Simulation summary

According to rev-vdW-DF2, O in place of one Ru atom in the top plane of the Ru(0001) surface (O relaxes off the site) has an O height above the topmost atoms of the clean surface of 1.15 angstrom, an off-site relaxation distance of oxygen of 2.12 angstrom, a shortest O–Ru distance of 1.90 angstrom, a net Bader charge of O of -0.79 e and a largest atomic displacement in the host lattice of 0.10 angstrom.
At the LAK on r2SCAN geometries level, an O atom (bonded to 2 Ga and 1 Zn; 3.40 Å from the defect) at interstitial H (charge -1; as H on metal; nearest metals Ga at 1.6 Å, Zn at 2.5 Å, Zn at 2.8 Å, Ga at 3.1 Å and Ga at 3.2 Å) in a-InGaZnO₄ obtained at a quenching rate of 270 K ps⁻¹ (remark: such values missed their lab check; a learned potential made the glass; usually not the lowest form at this charge) shows a ¹⁷O C_Q of 5.56 MHz.
According to r2SCAN+rVV10, SiMe2(NMe2)2 adsorbed on α-quartz SiO2(0001) with 9.7 geminal silanols per nm² (molecular adsorbate, areal density 0.70 nm⁻²) has a substrate deformation energy E_def,sub of 0.69 eV, an adsorbate contribution to the deformation energy of 0.16 eV, an interaction energy of the deformed adsorbate and surface of -1.63 eV and an E_ads,nl (nonlocal dispersion part of the adsorption energy) of -0.37 eV.
At the r2SCAN+rVV10//rev-vdW-DF2 level, CH₃C/IrSi(011), Si-terminated (axes b < a < c) (periodic surface cell of 1.57 square nanometres) (remark: not checked against measurements; the surface itself rearranges; lies above a mixture of thinner and denser layers in rev-vdW-DF2) shows an average formation energy per adsorbate at a coverage of 8.3 nm⁻², relative to gas-phase CH₄ and H₂ of 2.65 eV.
At the harmonic transition-state theory on r2SCAN+rVV10//rev-vdW-DF2 level, the Mo(110) surface reaction step MoOCl₃(s) + BH₂(s) → MoOCl₂(s) + BH₂Cl(s), with (s) denoting an adsorbed surface species (remark: the same calculation in rev-vdW-DF2 missed its lab check on barriers; only an estimate, as no saddle converged) shows a lg(kf/s⁻¹) at 200 °C, site-normalised, unit coverages of -1.0, a lg(kf/s⁻¹) at 300 °C, site-normalised, unit coverages of 1.4, a lg(kf/s⁻¹) at 400 °C, site-normalised, unit coverages of 3.1 and a log10 of the reverse reaction rate per site in s⁻¹ at unit coverages and 300 °C of 8.7.
According to HISS, a Se(O) center in monoclinic hafnium oxide (O site with Hf coordination number 3 and average bond distance 2.08 Å, supercell moment 0 μB for charge +2, 1 μB for charge +1) (remark: it has rearranged away from the named sites; one charge is never the lowest (negative U)) has a ΔQ in the one-dimensional configuration coordinate diagram (+2/+1) of 4.86 amu^½ Å and a largest shift in atomic position between the relaxed +2 and +1 charge states of 0.36 angstrom.
According to r2SCAN+rVV10, clean c-TaN(100) substrate, distorted, after MoO₂Cl₂ adsorption (molecular adsorbate, areal density 0.65 nm⁻²) (remark: the thin slab distorts; the surface is metastable, as it has a lower form) has a Bader charge on the adsorbate (net, positive for electron loss) of -1.94 e and a Φ(with adsorbate) − Φ(without adsorbate) of 0.72 eV.
According to LDA, N-doped monoclinic ZrO₂ (P21/c) with N on 3.12% of anion sites and charge-compensating vacancies on 1.56% of O sites (coherent with the polar phase's (001) plane at 0% biaxial strain, in its own energetically preferred orientation, Zr₃₂O₆₁N₂ simulation cell) (remark: not checked against measurements) has a mean static dielectric constant at fixed strain of 19.4, an out-of-plane static dielectric constant (constant strain, long axis parallel to the film normal, twofold axis perpendicular to it) of 16.5, a one third of the trace of the optical dielectric tensor of 5.41, a lowest principal static κ at fixed strain of 16.3, a middle eigenvalue of the static dielectric tensor at fixed strain of 20.6 and a largest principal static relative permittivity ε^S of 21.2.
At the r2SCAN level, a nearest-neighbor Oᵢ–Nᵢ pair in diamond cubic silicon [Fd3̄m] (charge -1, Cs symmetry, local vibrational mode: the highest of 5, an asymmetric Si-O-Si stretch) shows a proportion of the vibrational mode's kinetic energy localised on the oxygen of the defect of 0.76, a fractional contribution to the mode kinetic energy from a Si neighbour 1.64 Å away from the O of the defect of 0.10, a fractional contribution to the mode kinetic energy from a Si neighbour 1.65 Å away from the O of the defect of 0.09, a proportion of the vibrational mode's kinetic energy localised on the nitrogen of the defect of 0.05 and an angle of the mode eigenvector to a ⟨111⟩ axis at the defect's oxygen atom of 3 °.
At the rev-vdW-DF2//r2SCAN+rVV10 level, the etch step *W + *Cl → WCl(g) (the W is an adatom, and takes Cl from the terrace) on W(110) with a terrace Cl coverage of 0.9 nm⁻² (in-plane supercell area: 1.13 nm2) (remark: not checked against measurements) shows an energy change of the surface reaction up to the adsorbed products, without desorption of 0.33 eV and a ΔEr to the lowest-energy adsorbed product found of 0.08 eV.
According to rev-vdW-DF2, the reaction Ni(Me-amd)* → Ni* + Me-amd* on Ni(111) (Me-amd: N,N'-dimethylacetamidinate) has a r(Ni···N) of the scissile bond in the transition structure of 3.47 angstrom, an abs(ν_imag) at the TS, rigid slab of 52 1/cm, a Q_ads^TS (Bader, net) of -0.38 e and a ZPVE correction to the forward barrier height of -0.02 eV.
According to transition-state theory on ωB97M-V//r2SCAN+rVV10, the reaction O-H* + Zr(NMe2)4 → O-Zr(NMe2)3* + HNMe2 (Zr(NMe2)4 = tetrakis(dimethylamido)zirconium) at a full inhibitor layer of bis(dimethylamino)dimethylsilane (bound by SiMe2(NMe2)2 + H* → SiC4H12N* + C2H7N; 2.3 per nm²) on hydroxylated ZrO₂(1̄11) in the monoclinic phase, with 4.5 bridging OH/nm² (1.33 nm² supercell, gas pressure 10 Pa) (remark: not checked against measurements; from a constrained structure, not a true saddle; the final products' energy is unknown; the reference layer relaxed to a lower form; with estimated vibrations) has a log10 of the net rate per site in s⁻¹ at 150 °C, for this reaction in the absence of competing ones of -62.2, a log10 of the net rate per site in s⁻¹ at 250 °C, for this reaction in the absence of competing ones of -51.9 and a log10 of the net rate per site in s⁻¹ at 350 °C, for this reaction in the absence of competing ones of -44.9.
According to DD-r2SCAN, a S(O) center in α-alumina [R3̄c] (total magnetic moment 1 μB for q = +1 and 0 μB for q = 0) (remark: one charge is never the lowest (negative U)) has a trap level Et − Ev (0/+1) of 2.74 eV and a trap depth Ec − Et (0/+1) of 7.41 eV.
According to optB88-vdW//rev-vdW-DF2, an adlayer of CHC on Ni/Si-terminated NiSi(010) (axes b < a < c) (1.16 nm² cell) (remark: not checked against measurements; the surface itself rearranges; at best metastable in rev-vdW-DF2) has an average formation energy per adsorbate at a coverage of 11.3 nm⁻², relative to gas-phase CH₄ and H₂ of 3.59 eV.
At the r2SCAN level, layered hexagonal (held flat) AlN with Mg on 12.5% of the cation sites and Hf on 12.5% of the cation sites (stress-free, one quasi-random Al36Mg6Hf6N48 cell) (remark: not checked against measurements) shows an energy above the wurtzite phase of 120.8 meV per formula unit.
At the HSE06 on r2SCAN geometries level, an O atom (bonded to 1 In and 3 Zn; 2.80 Å from the defect) at an O vacancy holding one H (charge +1; as H on metal; the missing O was bonded to 1 In and 3 Zn; nearest metals Zn at 1.7 Å, Zn at 1.9 Å, In at 2.2 Å, Zn at 2.5 Å and Ga at 3.6 Å) in a-InGaZnO (In:Ga:Zn = 1:1:4) (remark: such values missed their lab check; a learned potential made the glass) shows a ¹⁷O C_Q of -1.45 MHz.
According to HSE06, a nearest-neighbor v(Si)–O(C) pair in 4H-silicon carbide [P6₃mc] (4H polytype, charge -1, spin 1/2, on the hexagonal site of C and the quasi-cubic site of Si, about C1 symmetry, nucleus: Si with 4 C at 1.83 to 1.91 Å, 1.83 Å from the atom with the most spin) (remark: the isotropic part lacks core polarization) has a smallest-magnitude principal value of the ²⁹Si hyperfine tensor of 31.2 MHz, a ²⁹Si principal hyperfine coupling constant (intermediate in magnitude) of 31.6 MHz and a ²⁹Si HF tensor principal value Aii (largest in magnitude) of 33.2 MHz.
According to harmonic transition-state theory on rev-vdW-DF2, the dissociation of adsorbed Si₃H₈ into adsorbed SiH₃SiHSiH₃ and H on the Si-terminated (111) surface of C54-phase TiSi₂ with 8.8 preadsorbed Si atoms per nm² (periodic surface cell of 1.36 square nanometres) (remark: this method missed its lab check on clean surfaces' barriers) has a log10 of the rate constant of the forward reaction in s⁻¹ at 200 °C of 4.3, a log10 of the rate constant of the forward reaction in s⁻¹ at 300 °C of 5.6, a log10 of the rate constant of the forward reaction in s⁻¹ at 400 °C of 6.6, a log10 of the reverse reaction rate per site in s⁻¹ at unit coverages and 300 °C of -0.1 and a log10 of the fraction of gas-phase collisions with the surface that lead to reaction at 300 °C of -6.8.
According to r2SCAN, an In atom (neighbours O at 2.10, 2.11, 2.20 and 2.22 Å; H at 1.80 Å; nearest metal In at 3.28 Å; 1.8 Å from the defect) at an O vacancy holding one H (charge +1; as H on metal; the missing O was bonded to 3 In and 1 Zn; nearest metals In at 1.9 Å, In at 2.5 Å, Zn at 2.6 Å, In at 2.7 Å and In at 3.3 Å) in a-InGaZnO (In:Ga:Zn = 2:1:1) (remark: not checked against measurements; a learned potential made the glass; includes a lasting rearrangement of the glass; without the cell's charged background, about 0.2 eV higher per unit of positive charge; with the core hole its sign may differ) has an initial-state In 1s core-level shift (CLS) from the mean In binding energy in the defect-free film of 0.07 eV and an initial-state contribution to the In 1s binding energy shift, referenced to the same atom with no defect present of 0.18 eV.